{"compound": "N diffusion along the coincidence interface of Ru(0001) with N-terminated WC-type TaN(0001)", "system": "coincidence-site match of 16:13 surface cells, θ = 13.9°, TaN strain 2.2%, 2.2%", "method": "GGA-PBEsol", "remark": "the same calculation in r2SCAN missed its lab check; an idealized interface; some host atoms leave their sites in the lowest form", "energy of the interstitial N above the most stable state of N there [eV]": 0.06}